First-principles data

Task: estimate the derived from AMSET without the carriers' screening of phonons (r2SCAN's bands fitted to HSE06's, with spin-orbit coupling), and from the phonons' Boltzmann equation (r2SCAN+rVV10) result for ZrBr2 (P63/mmc) (temperature: 300).
Answer: figure of merit zT at 900 K and optimal hole doping, with κ_l scaled from its 300 K value 0.78

Task: estimate the r2SCAN+rVV10 result for ISn5Te4 (No. 87).
Answer: ħω_p,a 3.42 eV, plasma energy along the b direction 3.42 eV, plasma frequency along the c axis 3.32 eV and maximum plasma frequency over all directions 3.42 eV

Q: What does r²SCAN give for Ca2S8Tm5 (No. 139)?
A: The photon-energy span of the optically clear window above the lowest-lying plasmon mode is 0.00 eV, the width of the energy window where the principal components of Re ε differ in sign is 0.00 eV, the C* (CIE L*C*h) is 28, the color coordinate L* is 31, the a* is 28 and the CIE 1976 colour parameter b* is -3.

Q: What does HSE06 give for As2Hg4I4Zn (No. 82)?
A: The computed min. direct gap is 1.73 eV.